Simulation summary

The H–Hf complex (H<sub>i</sub>–Hf<sub>Al</sub>) in theta-Al<sub>2</sub>O<sub>3</sub> (q = -1, S = 1/2, 6-fold coordinated Al site with a mean O–Al distance of 1.93 Å, approximate Cs symmetry) was studied in DD-PBE0 on HSE06 geometries, where its total aluminum spin population equals 0.24 electrons, its total hydrogen spin population equals 0.11 electrons, its total hafnium spin population equals 0.36 electrons and its total oxygen spin population equals 0.29 electrons.